Task: estimate the DFT (PBEsol) result for Y2MnCoO6 (P-6m2) (+2% biaxial strain in the (11-20) plane) (remark: not the ground state).
Answer: calculated band gap 0.00 eV

Task: estimate the DFT (PBE) result for Sr3HfMn2O9 (strontium hafnium manganese oxide) (P4/mmm) (remark: not the ground state).
Answer: calculated band gap 0.00 eV

Q: What does DFT (PBE) give for Sr2SCl2 (Ibam)?
A: The hole mass (harmonic mean over directions) is 5.023 m_e.

Q: What does MACE-MPA-0+D3(BJ) (machine-learned potential) give for MgSnN2 (magnesium tin nitride) (P3m1) (-1% (0001) biaxial strain) (remark: without LO-TO splitting)?
A: The top optical phonon is 653 cm-1.

Q: What does r2SCAN meta-GGA give for Ga3PAs2 (Imm2) (under uniaxial strain of -2.25% in the [001] direction) (remark: without LO-TO splitting)?
A: The top optical phonon is 364 cm-1.

Task: estimate the DFT (PBEsol) result for the Nb-V-Co-Cu compound NbVCo3Cu3 (P-4m2).
Answer: density of states within about 0.2 eV of the Fermi level 1.032 states/eV per atom, spin polarisation near the Fermi level 30.70 % and largest spin moment on one atom 0.821 μB

Q: What does optB88-vdW give for GeHf2N4 (P21/m) (remark: doubtful)?
A: The hole mass (harmonic mean over directions) is 1.288 m_e.

Q: What does DFT-LDA give for In3Al2P5 (indium aluminum phosphide) (R3m) (+1.2% (0001) biaxial strain)?
A: The hole mass (harmonic mean over directions) is 0.202 m_e.

Task: estimate the DFT (PBEsol) result for Sn3Ge3Si2 (Pmm2) (+1% uniaxial strain along [010]).
Answer: longest distance from Si to its first shell of neighbours 2.601 Å and mean transverse strain -0.234 %

Task: estimate the DFT (PBE) result for WS3 (tungsten sulfide) (Pm-3m).
Answer: volume 25.7 Å³/atom

Task: estimate the mBJ result for rutile SnO2 (P42/mnm) (at 4.5 GPa).
Answer: hole mass (harmonic mean over directions) 1.808 m_e

Q: What does MACE-MPA-0 (machine-learned potential) give for LiFe2ZnAs2 (P4mm) (+2% uniaxial strain along [001], other dimensions held)?
A: The lowest optical phonon at the zone centre (negative if imaginary) is 98.83 cm⁻¹.